Calculated properties

compound	symmetry	system	theory	remark	result	measured
In3YLa2Te6	C2/m, No. 12	-	r2SCAN	-	bulk modulus 29 GPa	-
gamma-SeO2	-	+5.4% shear, axes [001] and [100]	MACE-MPA-0+D3(BJ) (machine-learned potential)	-	total energy per atom referenced to zero strain 1.186 meV per atom; τ 0.544 GPa	-
Sc6S2OSe6	Imm2	-2.4% biaxial strain in the (001) plane	HSE06	-	unit cell dimension a 11.83 Å; b lattice parameter 12.37 Å; c 6.467 Å; volumetric mass density 2.891 g cm⁻³; average nearest-neighbor distance 2.348 Å; shortest Sc–neighbor distance in the first coordination shell 1.857 Å	-
BaIrRhP2	I-4m2	-	rMGGAC	-	DOS near EF (about ±0.2 eV) 0.477 states/eV per atom	-
La2Co4SiGeN2	Amm2	spins ferromagnetic	PBEsol	-	cell volume per atom 13.8 Å3/atom	-
Cd2AuPd5	I4/mmm, No. 139	-	r2SCAN	doubtful	c 7.411 Å	-
MnTe	F-43m	+1.5% biaxial strain in the (111) plane, other dimensions held	LDA	-	net spin moment 2.30 μB/atom	-
ordered Ta0.625Nb0.375	Im-3m, No. 229	-	PBEsol	-	cell volume per atom 17.6 Å3/atom	-
PtRhScMg	F-43m, No. 216	-	vdW-DF-C09	-	formation energy -0.97 eV per atom	-
Ti2NbCrC3	Cm	-	PET-OMat-S (machine-learned potential)	-	Voigt–Reuss–Hill shear modulus 127.0 GPa; Hill Young's modulus EH 315.6 GPa; Hill-averaged Poisson ratio 0.243; polycrystalline longitudinal elastic wave velocity vl 8.051 km/s; shear sound speed (polycrystalline) 4.694 km/s; Debye temperature from elastic wave velocities 689.0 K	-
LaF3	P63/mmc	-	HSE06	-	computed direct band gap 9.652 eV; median of the energy distribution of optical transitions 15.00 eV	LaF3 (P-3c1): band gap = 9.7 eV
SnIrCoMg	F-43m, No. 216	-1.5% (110) biaxial strain	PBEsol	-	cell volume per atom 14.5 Å3/atom	-
NiSrTeO6	P312, No. 149	-	revTPSS	-	CBM effective mass 2.11 m0	-
Pt3Zr3Ge2Si	P-62m, No. 189	-	r2SCAN	-	volumetric mass density 11.28 g cm⁻³; average nearest-neighbor distance 2.624 Å; unit cell dimension a 6.702 Å; c 3.905 Å; average distance from the Pt site to its 12 nearest neighbors 2.872 Å	-
In2FeS4	I-4, No. 82	-	HSE06	-	maximum spin magnetic moment on a single atom 3.557 Bohr magnetons	-
Ti2N2O	Cmc2_1, No. 36	-	SevenNet-l3i5+D3(BJ) (machine-learned potential)	-	bulk modulus 67 GPa	-